[GGA-PBEsol] 67° asymmetrical (1̄ 3 1̄)//(2̄ 0 1) grain boundary in TiSi₂ (C54), with a the shortest axis and c the longest (remark: not checked against measurements): grain boundary energy = 1.26 J/m²
[r²SCAN] Σ19 (532)[-111] symmetric tilt grain boundary in bcc Mo (remark: this method missed its lab check): grain boundary energy = 1.785 J/m², excess volume per area = 0.19 Å
[GGA-PBEsol] [11̄0](111) symmetrical tilt boundary in rutile-type SnO₂ (remark: not checked against measurements): grain boundary energy = 0.902 J/m²
[RPBE] the Σ13 (320)[001] symmetric tilt grain boundary in CsCl-type RuAl (remark: not checked against measurements; may depend on the cell's size): grain boundary energy = 1.378 J/m²
[r²SCAN] Σ97 (978)[11-2] symmetric tilt grain boundary in bcc W (remark: this method missed its lab check): grain boundary energy = 2.746 J/m², excess volume per area = 0.31 Å
[RPBE] the Σ3 (111)[1-10] symmetric tilt grain boundary in rock-salt ZrN (remark: not checked against measurements; sensitive to the k-points): grain boundary energy = 0.104 J/m²
[RPBE] asymmetric Σ3 [11̄0] tilt boundary with (221̄) and (001) boundary planes in NiAl with the CsCl structure (remark: not checked against measurements): grain boundary energy = 0.538 J/m²
[GGA-PBEsol] Σ3 (110) twist grain boundary in L12 Al3Sc (remark: not checked against measurements): grain boundary energy = 1.039 J/m²
[r²SCAN] (1̄ 7 6̄)/(2̄ 3 1̄) asymmetric tilt grain boundary with a 33.3° misorientation about [111] in fcc Cu (remark: not checked against measurements): grain boundary energy = 1.02 J/m²
[RPBE] Σ13 [001] STGB with a (510) boundary plane in FCC Al (remark: the same calculation in r2SCAN missed its lab check): grain boundary energy = 0.501 J/m²
[RPBE] Σ13 (31-40)[0001] symmetric tilt grain boundary in hcp Ti (remark: the same calculation in r2SCAN missed its lab check; a lower structure may exist; the boundary is a wide layer; the boundary was relaxed in a higher electronic state): grain boundary energy = 0.562 J/m²
[GGA-PBEsol] Σ57 (871)[-111] symmetric tilt grain boundary in fcc Rh (remark: the same calculation in r2SCAN missed its lab check; a lower structure may exist; may depend on the cell's size): grain boundary energy = 1.414 J/m²
[r²SCAN] (02-21) twin boundary in corundum Al2O3 (remark: not checked against measurements): grain boundary energy = 1.763 J/m², excess volume per area = 0.49 Å
[GGA-PBEsol] Σ29 (520)[001] symmetric tilt grain boundary in rock-salt TiN (remark: not checked against measurements): grain boundary energy = 2.111 J/m²
[RPBE] hcp Ru (224̄7)[11̄00] symmetric tilt grain boundary (remark: the same calculation in r2SCAN missed its lab check): grain boundary energy = 1.931 J/m²
[GGA-PBEsol] Σ77 (8-23)[11-2] symmetric tilt grain boundary in CsCl-type IrAl (remark: not checked against measurements): grain boundary energy = 1.559 J/m²
[r²SCAN] the (11-21) twin boundary in WC-type WC (remark: not checked against measurements): grain boundary energy = 2.801 J/m², excess volume per area = 0.16 Å
[RPBE] the Σ25 (534)[11-2] symmetric tilt grain boundary in bcc Nb (remark: the same calculation in r2SCAN missed its lab check; may depend on the cell's size): grain boundary energy = 1.012 J/m²
[r²SCAN] (321) twin boundary in θ-CuAl2 (remark: not checked against measurements; may include another fault beside the boundary): grain boundary energy = 0.424 J/m², excess volume per area = 0.03 Å
[RPBE] Σ7 (41-50)[0001] symmetric tilt grain boundary in hcp Hf (remark: the same calculation in r2SCAN missed its lab check; a lower structure may exist; may depend on the cell's size; the boundary is a wide layer): grain boundary energy = 0.723 J/m²
[RPBE] Σ5 (001) twist grain boundary in bcc Fe (remark: the same calculation in r2SCAN missed its lab check): grain boundary energy = 1.512 J/m²
[r²SCAN] 64° (7 5̄ 10)/(3 1̄ 22) asymmetric grain boundary in C11b MoSi₂ (remark: not checked against measurements): grain boundary energy = 2.33 J/m²
[GGA-PBEsol] fcc iridium bicrystal with a Σ3 [11̄0] asymmetric tilt boundary joining (445̄) and (2̄2̄7) planes (remark: the same calculation in r2SCAN missed its lab check): grain boundary energy = 1.568 J/m²
[HSE] the Σ17 (223)[1-10] symmetric tilt grain boundary in diamond-cubic Si (remark: not checked against measurements; a lower structure may exist; may depend on the cell's size): grain boundary energy = 0.480 J/m²
[RPBE] Σ33 symmetric tilt boundary with boundary plane (714) and tilt axis [112̄] in CsCl-structured RhAl (remark: not checked against measurements): grain boundary energy = 1.414 J/m²
[GGA-PBEsol] asymmetric 76° grain boundary (-1 -5 2)/(-1 1 0) in C49 ZrSi2 (remark: not checked against measurements): grain boundary energy = 1.29 J/m²
[RPBE] Σ51 [11̄0](551) symmetric tilt boundary in a bicrystal of fcc gold (remark: the same calculation in r2SCAN missed its lab check; a lower structure may exist): grain boundary energy = 0.268 J/m²
[r²SCAN] Σ21 (4-21)[11-2] symmetric tilt grain boundary in rock-salt TiC (remark: not checked against measurements): grain boundary energy = 2.598 J/m², excess volume per area = 0.32 Å
[GGA-PBEsol] the Σ3 (112)[1-10] symmetric tilt grain boundary in rock-salt MgO (remark: not checked against measurements): grain boundary energy = 2.084 J/m²
[r²SCAN] asymmetric 50.1° grain boundary (2 -3 0)/(-2 8 -7) (Σ39) in fluorite NiSi2 (remark: not checked against measurements; a lower structure may exist; may depend on the cell's size): grain boundary energy = 1.06 J/m²
[r²SCAN] the asymmetric 113° grain boundary (-1 0 2)/(0 2 -1) in MnP-type NiSi (remark: not checked against measurements): grain boundary energy = 1.21 J/m²
[r²SCAN] the Σ9 (7 7 10)/(-1 -1 14)[1-10] asymmetric tilt grain boundary in bcc Ta (remark: this method missed its lab check; may depend on the cell's size): grain boundary energy = 1.433 J/m², excess volume per area = 0.27 Å